{"compound": "Sc2Se3", "space_group": "Immm", "system": "+1% uniaxial strain along [010], other dimensions held", "method": "DFT-PBEsol", "E(ε) − E(0) [meV atom⁻¹]": 1.001, "longitudinal stress in uniaxial tension (+) or compression (−) [GPa]": 1.521}
{"compound": "AlIn₃P₃Sb", "space_group": "Pm", "system": "+2.4% uniaxial strain parallel to [100]", "method": "DFT-PBEsol", "E(ε) − E(0) [meV atom⁻¹]": 2.647, "longitudinal stress in uniaxial tension (+) or compression (−) [GPa]": 1.385}